First-principles data

Calculations on BaMgSb2 (space group P21/m, No. 11) with r2SCAN+rVV10 yield a computed band gap E_g of 0.00 eV.
Calculations on Li7Si2 (space group R-3m) with r²SCAN yield a cell volume per atom of 14.4 Å³ per atom.